formula & symmetry & system & method & net magnetization [μB per atom] \\
\hline
Y2VAu3 & R-3m & - & rVV10 & 0.51 \\
Sc$_{3}$Co & #194 & lattice parameters set to Sc$_{3}$Sn values & DFT-HSE06 & 0.05 \\
FeTl$_{3}$ & #136 & - & BEEF-vdW & 0.62 \\
VTi$_{2}$Se$_{4}$Te$_{2}$ & #12 & - & r²SCAN+SOC & 0.17 \\